DFT results

crystal & symmetry & case & theory & remark & surface energy [J/m2] \\
\hline
LiCu2AsS4 & I-4 & (123) surface & DFT-r2SCAN & may be polar & 0.44 \\
Y$_{2}$C$_{2}$Te & I4$_{1}$/amd & (001) surface plane & r²SCAN+rVV10 & - & 0.77 \\
Ca$_{3}$Cd(O$_{2}$)$_{4}$ & P2 & (111) surface plane & DFT-r2SCAN & - & 0.71 \\
zincblende mercury telluride & - & (110) surface plane & r²SCAN+rVV10 & - & 0.26 \\
Th$_{3}$Ta$_{2}$N$_{7}$ & I4/mmm & (110) surface plane & DFT-r2SCAN & perhaps lowered by a distortion & 2.57 \\
Lu2O3 & R-3c & (11-20) surface & DFT-r2SCAN & - & 1.67 \\
SrCaSeS & R3m & (10$\bar{1}$4) surface plane & r²SCAN+rVV10 & - & 0.55 \\
FeSbSe & P21/c & (001) surface, no spin & r²SCAN+rVV10 & - & 1.26 \\
Ru3PtAl4 & Pmmm & (001) surface & DFT-r2SCAN & - & 2.27 \\
Li$_{2}$CaMo$_{6}$Se$_{8}$ & P$\bar{1}$ & (001) surface plane & DFT-r2SCAN & - & 0.36 \\
Sr2VSbO6 & Pna21 & (100) surface & DFT-r2SCAN & - & 0.52 \\
niobium monosulfide & I4$_{1}$md & (103) surface plane & DFT-r2SCAN & - & 1.22 \\